{"compound": "wurtzite AlN containing 16.7 at.% lutetium relative to total cations", "system": "(0001) film at -2% biaxial strain, one quasi-random Al40Lu8N48 cell", "method": "r2SCAN meta-GGA", "remark": "the same calculation in r2SCAN+rVV10 missed its lab check", "electromechanical coupling coefficient k_t² [%]": 5.4}
{"compound": "wz-GaN:Zn,Hf with 8.33% Zn and 8.33% Hf as percentages of all cation sites", "system": "stress-free, one quasi-random Ga40Zn4Hf4N48 cell", "method": "DFT-LDA", "remark": "not checked against measurements", "electromechanical coupling coefficient k_t² [%]": 3.8}